Calculated properties

CuAl$_3$P$_2$Te$_2$ (P$\bar{4}$m2) by HISS -> computed electronic band gap 1.60 eV
B-type Sc$_2$O$_3$ (C2/m), -1.5% uniaxial deformation along [001] by HSE06 -> computed electronic band gap 5.26 eV; vs expt.: unstrained Sc2O3 (cubic, Ia-3): band gap 6.0 eV
FrAgS (Cmcm) by HISS+SOC -> computed electronic band gap 3.00 eV
GaAl4P2As3 (I-4m2), -0.75% uniaxial strain along [110] by LAK -> computed electronic band gap 2.16 eV
Cs2La2SSe3 (P3m1), +1.5% biaxial strain in the (0001) plane, other dimensions held by HSE06 -> computed electronic band gap 3.09 eV
SrMg$_2$As$_2$ (I4/mmm) by sX-LDA -> computed electronic band gap 0.78 eV
InGaAl2N4 (P-42m), +1.6% biaxial strain in the (110) plane by HSE06 -> computed electronic band gap 2.87 eV
Ga$_7$PBi$_6$ (I$\bar{4}$m2) by HSE06 -> computed electronic band gap 0.00 eV
MoNi2Al (P4/mmm), +4.5% shear strain between [110] and [001] by GGA-PBEsol -> computed electronic band gap 0.00 eV
YIn3N4 (P-43m) by DD-r2SCANH -> computed electronic band gap 1.82 eV
Al$_2$BiSbTe$_4$ (P2/m), keeping the Al$_2$BiAsTe$_4$ lattice by GGA-PBEsol -> computed electronic band gap 0.00 eV
Rb$_2$TlInO$_4$ (P2/m), (010) biaxial strain, ε = -2% by r2SCAN0 -> computed electronic band gap 3.49 eV